Calculations on the (100) surface of Ta2NbAl9 (space group C2/m) (12.7 Å film) with DFT (LDA) yield a surface formation energy of 2.52 J/m^2.
Calculations on TaVRu2(110) surface (space group P4/mmm, #123) (8.3 Å film) with DFT (PBEsol) yield a surface formation energy of 2.92 J/m^2.
With MACE-MPA-0 (machine-learned potential), we obtain for L12 Ni3Pd(111) surface (6.3 Å film) a surface formation energy of 1.84 J/m^2.
With DFT (PBEsol), we obtain for the (11-20) surface of YNbN2S (space group P-6m2) (7.3 Å film) a surface formation energy of 0.91 J/m^2.
With PET-OMAD-S (machine-learned potential), we obtain for the (001) surface of AlN (space group Fm-3m) (4.0 Å film) a surface formation energy of 1.49 J/m^2.
Calculations on CoFe(110) surface (space group Pm-3m, #221) (11.7 Å film) with DFT (LDA) yield a surface formation energy of 2.81 J/m^2.
Calculations on Co2FeAl(110) surface (space group P4/mmm, #123) (8.1 Å film) with MACE-MPA-0 (machine-learned potential) yield a surface formation energy of 2.18 J/m^2.
Calculations on B27 TiSi(001) surface (7.4 Å film) with PET-MAD-S 1.6 (machine-learned potential) yield a surface formation energy of 2.56 J/m^2.
Calculations on L12 ZrIr3(111) surface (space group Pm-3m, #221) (13.8 Å film) with DFT (PBE) yield a surface formation energy of 2.37 J/m^2.
Calculations on ordered In0.4Ga0.6As(11-20) surface (space group R3m, #160) (4.1 Å film) with DFT (LDA) (remark: doubtful: it includes the strain energy of another functional's geometry) yield a surface formation energy of 0.57 J/m^2.
With DFT (PBE), we obtain for the (110) surface of chalcopyrite MgSiN2 (space group I-42d) (4.9 Å film) a surface formation energy of 2.02 J/m^2.
With PET-OMAD-S (machine-learned potential), we obtain for VMoN2(11-20) surface (space group P-6m2, #187) (5.7 Å film) a surface formation energy of 2.16 J/m^2.
Calculations on InGaAsP(010) surface (space group Pmc21, #26) (14.3 Å film) with AM05 (remark: doubtful: it includes the strain energy of another functional's geometry) yield a surface formation energy of 0.53 J/m^2.
With DFT (PBEsol), we obtain for the (010) surface of Pt2GeSi (space group P21/m) (3.6 Å film) a surface formation energy of 1.15 J/m^2.
With DFT (PBE), we obtain for In3GaP2As2(010) surface (space group Cm, #8) (6.2 Å film) (remark: doubtful: it includes the strain energy of another functional's geometry) a surface formation energy of 0.56 J/m^2.
With DFT (LDA), we obtain for the (001) surface of PdSe2 (space group Pa-3) (9.3 Å film) (remark: doubtful: it includes the strain energy of another functional's geometry) a surface formation energy of 0.63 J/m^2.
With optB88-vdW, we obtain for AuCuSn2(10-10) surface (space group P-3m1, #164) (14.7 Å film) (remark: doubtful: it includes the strain energy of another functional's geometry) a surface formation energy of 0.93 J/m^2.
With MACE-MPA-0 (machine-learned potential), we obtain for TiSnS4(110) surface (space group Imma, #74) (7.5 Å film) a surface formation energy of 0.32 J/m^2.
Calculations on rutile TiO2(100) surface (space group P42/mnm, #136) (4.6 Å film) with WC (remark: doubtful: it includes the strain energy of another functional's geometry) yield a surface formation energy of 0.82 J/m^2. In the lab, TiO2 (rutile, P42/mnm) shows a mean surface energy of 2.2 J/m² (calorimetry).
Calculations on zincblende GaN(110) surface (8.1 Å film) with PET-OMat-S (machine-learned potential) yield a surface formation energy of 1.75 J/m^2.
With DFT (r2SCAN), we obtain for the (100) surface of ThGaSi (space group I-4m2) (8.3 Å film) a surface formation energy of 1.25 J/m^2.
With DFT (PBE), we obtain for TiNbO4(100) surface (space group Cmmm, #65) (6.6 Å film) (remark: doubtful: it includes the strain energy of another functional's geometry) a surface formation energy of 0.41 J/m^2.
Calculations on Zn3SO2(110) surface (space group Cmc21, #36) (5.1 Å film) with MACE-MPA-0 (machine-learned potential) yield a surface formation energy of 0.52 J/m^2.
With DFT (r2SCAN), we obtain for monoclinic Li2ZrO3(010) surface (4.5 Å film) (remark: doubtful: it includes the strain energy of another functional's geometry) a surface formation energy of 2.87 J/m^2.